First-principles data

DFT-HSE06 gives orthorhombic Ag2SiO3 (silver metasilicate) [P2_12_12_1] a computed direct band gap of 2.02 eV and a computed band gap including spin-orbit coupling of 2.00 eV.

the study of doping limits (r2SCAN, against HSE06's band edges) predicts that rhombohedral Zn4SeS3 [R3m] has a depth of the n-type pinning level below the bottom of the conduction band of 0.06 eV and a p-type pinning level E_pin − E_VBM of -0.56 eV.

an optimally tuned hybrid (PBE-based, with a spin-orbit correction) gives Ag2ZnSiS4 [Pc] a min. direct gap minus Eg (optimally tuned hybrid DFT) of 0.11 eV.

DFT-r2SCAN gives Nb5Al [Cmmm] a G-modulus of 51 GPa and a Young's modulus of elasticity of 139 GPa.

DFT-r2SCAN gives a (131)-oriented orthorhombic IrZr surface [Cmcm] an E_surf of 1.81 J m-2.

DFT-r2SCAN predicts that the (221) surface plane of davemaoite (calcium metasilicate) [Pm-3m] has an E_surf of 1.24 J m-2.

DFT-r2SCAN predicts that Mg4Cu [P4/mbm] has a V/N of 20.4 A^3/atom.

DFT-r2SCAN predicts that hexagonal PdY2As2 [P6_3mc] has a formation energy per atom of -1.49 eV/atom.

r2SCAN+rVV10 predicts that tetragonal SnSi3 [P-4m2] has a V/N of 23.3 A^3/atom.

r2SCAN, from the Fermi surface gives orthorhombic GaRh5Ta2 [Pbam] an average plasma frequency of 1.70 eV.

DFT-PBEsol gives ThGe2 [Cmmm] a V/N of 22.7 A^3/atom.

DFT-r2SCAN predicts that the (102) surface of Li2Ta3N5 [C2/m] has a work function φ of 2.97 eV.

r2SCAN+rVV10 predicts that a (11-22)-oriented hexagonal Tc3Th5 surface [P6_3/mcm] has a work function φ of 3.24 eV.

r2SCAN+U+V (U and V by linear response) predicts that Ti2V4O9 [P-3c1] (element: V) has a maximum local magnetic moment (r2SCAN+U+V) of 2.16 Bohr magnetons.

r2SCAN+rVV10 gives monoclinic RhSb2 (rhodium diantimonide) [P2_1/c] a formation energy per atom of -0.50 eV/atom.

DFT-HSE06 predicts that tetragonal AlSr2O3Br [P4/nmm] has a computed direct band gap of 5.77 eV.